DFT results

Formula, Symmetry, Functional, Remark, Lowest optical phonon at the zone centre (negative if imaginary) [cm⁻¹]
MnFe₇, Im3̄m, GGA-PBEsol, -, 179.3
KScTe2, P63/mmc, SevenNet-0 (machine-learned potential), -, 24.20
Mn₂Ti₃GaS₈, R3̄m, GGA-PBEsol, not the ground state, 73.17
CuCo5, Cmmm, PET-OMat-S (machine-learned potential), -, 160.5